{"formula": "AlCrMoO6", "sg": "P42nm", "xc": "r²SCAN+U", "bulk modulus [GPa]": 229}
{"formula": "Fe2PtSi", "sg": "F-43m", "xc": "r²SCAN", "largest atomic moment [μB]": 3.05, "magnetisation [T]": 1.28, "size of the spin polarisation at Fermi level [%]": 12, "lead of parallel spins over the best other order [meV per magnetic atom]": 114}
{"formula": "Pb2UO5", "sg": "P21/c", "xc": "HSE06+D3", "calculated least direct gap [eV]": 3.13, "calculated band gap with spin-orbit coupling [eV]": 2.93, "density [g/cm³]": 9.39, "energy above competing phases [meV/atom]": 14}
{"formula": "NiVO3", "sg": "P-1", "xc": "r²SCAN", "formation energy [eV/atom]": -2.1}
{"formula": "Ca6Cu6BiSbP4", "sg": "P-6", "xc": "r²SCANh", "calculated band gap [eV]": 0.4}
{"formula": "SnO2", "sg": "Pbcn", "case": "(110) surface", "xc": "r²SCAN", "surface energy [J/m2]": 1.4}
{"formula": "LaInS3", "sg": "Pnma", "xc": "r²SCAN", "electronic permittivity by r2SCAN": 7.38}
{"formula": "CuGa3As2Te2(001) slab", "sg": "P-4m2", "xc": "r²SCAN+rVV10", "remark": "may be polar", "surface energy [J/m2]": 1.1}
{"formula": "TiReC2", "sg": "P63/mmc", "case": "interstitial H", "xc": "r²SCAN", "remark": "in a cell of 24 atoms", "binding energy of one added H atom [eV]": -2.12, "volume that one added H atom takes up [Å³]": 3.7}
{"formula": "UCo15Ga16", "sg": "Fm-3m", "xc": "r²SCAN", "bulk modulus [GPa]": 168}
{"formula": "PrWN3(120) slab", "sg": "Pnma", "xc": "r²SCAN", "remark": "4f levels left out", "ionization energy [eV]": 5.7}
{"formula": "chalcopyrite In0.5Al0.5As", "sg": "I-42d", "xc": "r²SCAN+rVV10", "density [g/cm³]": 4.81, "energy above competing phases [meV/atom]": 0, "cohesive energy [eV/atom]": 3.61}
{"formula": "Ni2RuIn6Te", "sg": "Fmm2", "xc": "r²SCAN", "net magnetic moment [μB/atom]": 0.0}
{"formula": "LiScIrSb", "sg": "F-43m", "xc": "HSE", "net magnetic moment [μB/atom]": 0.0}
{"formula": "CuV3O8", "sg": "P-1", "xc": "HSE", "calculated least direct gap [eV]": 2.58}
{"formula": "PbO(112) slab", "sg": "I41/a", "xc": "r²SCAN", "ionization energy [eV]": 4.9}
{"formula": "Nd6CuW2O13Cl5", "sg": "P-1", "xc": "HSE", "remark": "4f levels left out", "calculated band gap [eV]": 3.2}
{"formula": "AlTiTe3Cl", "sg": "Pm", "xc": "r²SCAN+D4", "net magnetic moment [μB/atom]": 0.0}
{"formula": "ScZr3Fe2Al6", "sg": "R3m", "case": "(11-20) surface", "xc": "r²SCAN", "surface energy [J/m2]": 1.9}
{"formula": "YbPtInGa(112) slab", "sg": "Pnma", "xc": "r²SCAN", "remark": "on (112), next to Pt and Yb", "energy of H2's fragments side by side in r2SCAN [eV]": -0.65}
{"formula": "LiLaPd6B", "sg": "F-43m", "xc": "r²SCAN", "formation energy [eV/atom]": -0.6}
{"formula": "Hf2Zr5B4N4", "sg": "R-3m", "xc": "r²SCAN", "volume [Å³/atom]": 12}
{"formula": "CaPt8", "sg": "I4/mmm", "xc": "r²SCAN", "volume [Å³/atom]": 16}
{"formula": "Ge7Nb3N12", "sg": "P63/mcm", "xc": "r²SCAN", "formation energy [eV/atom]": -0.3}
{"formula": "Ca36N11HTe18", "sg": "C2", "xc": "HSEsol", "calculated band gap [eV]": 1.0}
{"formula": "Sr5O2(AsO4)2(101) slab", "sg": "P4212", "xc": "r²SCAN", "remark": "may be polar", "surface energy [J/m2]": 0.8}
{"formula": "RbTiO(OH)3(10-11) slab", "sg": "R-3", "xc": "r²SCAN", "ionization energy [eV]": 5.8}
{"formula": "Li2BeSiSe4", "sg": "Pc", "xc": "r²SCAN", "volume [Å³/atom]": 21}
{"formula": "Mn15ReN16(001) slab", "sg": "Im-3m", "case": "slab: large", "xc": "r²SCAN", "adsorption energy of N by r2SCAN [eV]": 0.85, "adsorption energy of O by r2SCAN [eV]": 1.69, "adsorption energy of N less that of O by r2SCAN [eV]": -0.84}
{"formula": "RbLi2Sc3O6", "sg": "P-3m1", "xc": "HSE", "calculated least direct gap [eV]": 5.78}
{"formula": "Sr2BeO3", "sg": "Cmce", "xc": "HSE", "calculated band gap [eV]": 5.6}
{"formula": "Ni2TiSi2O8", "sg": "Pc", "xc": "r²SCAN+U", "largest atomic moment [μB]": 1.71, "magnetisation [T]": 0.00, "lead of parallel spins over the best other order [meV per magnetic atom]": -3}